Simulation summary

A surface Al atom (bonded to 5 O; 0.7 Å below the adsorbate-free surface's top heavy atom) beside intact adsorbed SnCl4 on bare, unpassivated (0001) surface of the α polymorph of Al2O3 (coverage 0.73 per nm²) was studied in r2SCAN ΔSCF on r2SCAN+rVV10 geometries (remark: its lab check passed, but had no case like this; partly dissociated, with a bond stretched by over 18%; its calibration, in a metal, may not carry over; at best metastable, as a reacted form is lower), where its Al 2p3/2 core-level binding energy (CLBE, from the surface's pre-adsorption vacuum level, aligned to one measured peak) equals 78.51 eV.
Within PBEsol ΔSCF on r2SCAN+rVV10 geometries, an Al atom (in C4H10AlO; bonded to O and C, and to 2 Al of the surface) of the adsorbed product of the step AlMe2(OiPr) → AlMe(OiPr)* + Me* on adsorbate-free Al (111) facet (coverage 0.91 per nm²) (remark: its lab check passed, but had no case like this; the product may have lower forms) is found to have an Al 2p3/2 BE (vs. E_F, one-point calibration to experiment) of 73.01 eV and an Al 2p3/2 binding energy shift relative to the substrate peak of 0.37 eV.
Within HSE06 ΔSCF on r2SCAN+rVV10 geometries, a surface Al atom (bonded to F and 3 N; 1.7 Å below the adsorbate-free surface's top heavy atom; one of 2 alike) beside intact adsorbed ZrCl4 on AlN(0001) with 75% F coverage relative to the top-layer Al sites (coverage 1.00 per nm²) (remark: its lab check passed, but had no case like this; the slab has an unscreened polarization field; the slab's own field lowers the top's lines by roughly 0.55 eV against the substrate's; its calibration, in a metal, may not carry over; a bond of the surface opens) is found to have an Al 2p3/2 core-level binding energy (CLBE, from the surface's pre-adsorption vacuum level, aligned to one measured peak) of 79.75 eV.